DFT results

Compound  Symmetry  Functional  Energy of mixing ΔE_mix (reference states: Ag₂CdSnS₃Se and Ag₂CdSnTe₃Se, both in space group Cm) [meV atom⁻¹]
Ag₂CdS₂SeSnTe  Cm  DFT (LDA)  14.17